At the PBEsol level, ordered PbS0.25Se0.5Te0.25 [F222] (under biaxial strain of +1.5% in the (110) plane) (remark: doubtful: it relaxed to a cell whose proportions differ from the given one's by over 8%) shows a volume of 29.7 Å³ per atom.

At the r2SCAN level, Ru3Al2Si (ruthenium aluminum silicide) [Cmmm] (under biaxial strain of +1.5% in the (100) plane) shows a volume of 13.1 Å³ per atom.

According to r2SCAN, ordered In0.375Ga0.5Al0.125P [Pm] has a volume of 22.3 Å³ per atom.

According to SG4, ordered Ta0.25Nb0.75B [Pm-3m] (-1.6% strain applied along the [110] axis) has a volume of 11.8 Å³ per atom.

At the PET-OMAD-S (machine-learned potential) level, Li3AgSc4Se8 (lithium silver scandium selenide) [P-3m1] shows a volume of 20.2 Å³ per atom.

At the PBEsol level, LaCo4B (lanthanum cobalt boride) [P6/mmm] (nonmagnetic calculation) shows a volume of 12.2 Å³ per atom.

According to PBEsol, Y3C2 [R-3m] (at 0.5 GPa) has a volume of 20.4 Å³ per atom.

At the PBEsol level, Sr2Sc2O5 (strontium scandium oxide) [P4/mmm] (under biaxial strain of -1.5% in the (100) plane) shows a volume of 14.0 Å³ per atom.

According to HSE06, Pb2CdS3 (lead cadmium sulfide) [I4/mmm] (under biaxial strain of +1% in the (110) plane) has a volume of 25.5 Å³ per atom.

At the PBEsol level, CrRhPd6 [P4/mmm] (-1% biaxial strain in the (110) plane) (remark: doubtful) shows a volume of 14.1 Å³ per atom.

At the PET-OMat-S (machine-learned potential) level, Ti2NbVSi4 (titanium niobium vanadium silicide) [Pmmm] (under biaxial strain of -1.5% in the (010) plane) shows a volume of 14.4 Å³ per atom.

According to r2SCAN, AgAu2AsS4 [Pmn2_1] has a volume of 23.3 Å³ per atom.